Calculated properties

## Zn3Al [R-3m]
DFT-r2SCAN results
theoretical density: 6.26 g/cm³
E_compound − E_competing phases: 27 meV atom⁻¹
E_coh: 1.98 eV atom⁻¹
density of states at the Fermi energy: 0.26 per eV per atom

## TlGe2BO6 [No. 88]
DFT-r2SCAN results
theoretical density: 5.43 g/cm³
E_compound − E_competing phases: 26 meV atom⁻¹
E_coh: 5.17 eV atom⁻¹

## Sn6CaBa [No. 123], (112) surface plane
DFT-r2SCAN results
vacuum work function: 3.40 eV

## InLiS2 [No. 33]
DFT-r2SCAN results
formation enthalpy: -1.14 eV atom⁻¹

## BaSr7Ac8Ga8Ti8O48 [F-43m], gap: own, wavelength: 266, thickness: 500
an independent-particle absorption spectrum (r²SCAN, shifted to PBE0's gap) results
calculated absorption onset offset E_onset − E_g: 0.14 eV
real refractive index (266 nm): 2.27
birefringence value (Δn) at λ = 266 nm: 0.000

## Sn5PbO12 [No. 65], wavelength: 355, thickness: 2000, diameter: 50, bias: 3, gap: HSE06, bands: semilocal, shift: 0.6
AMSET (on r²SCAN's bands) results
remark: with an input set by hand
electron drift mobility in the photodiode: 295.3 cm2/V·s
μ_p in the photodiode: 12.7 cm2/V·s

## V7Ti2Ga7O32 [No. 1]
DFT-r2SCAN results
cell volume per atom: 9.8 Å³/atom

## MnLi2F4 [No. 91]
r²SCAN+U results
theoretical density: 3.16 g/cm³
E_compound − E_competing phases: 34 meV atom⁻¹

## Al2Y6BC [No. 225], (331) surface plane
DFT-r2SCAN results
vacuum work function: 2.95 eV

## TiAl6Ni6SrO18 [No. 148]
r²SCAN+U results
theoretical density: 5.10 g/cm³

## Sr2ZrTiB4O12 [No. 148]
DFT-r2SCAN results
formation enthalpy: -3.11 eV atom⁻¹

## GeS [No. 63]
an independent-particle absorption spectrum (r²SCAN+D4, shifted to HSE06's gap) results
calculated absorption onset offset E_onset − E_g: 0.26 eV
birefringence value (Δn) at λ = 589 nm: 0.180
real refractive index (589 nm): 2.59
experiment: GeS (Pnma): refractive index = 3.267 (at 589 nm)

## Au4Ag4Li [No. 139]
DFT-r2SCAN results
modulus of rigidity (G): 30 GPa
Young's modulus: 83 GPa

## ReMoSi2 [No. 4], (001) surface plane
DFT-r2SCAN results
surface energy σ: 2.49 J m⁻²

## IrAuAg2S4 [No. 55]
DFT-HSE06 results
E_compound − E_competing phases: 31 meV atom⁻¹

## CdNaBSe3 [No. 2]
r²SCANh results
cell volume per atom: 24.8 Å³/atom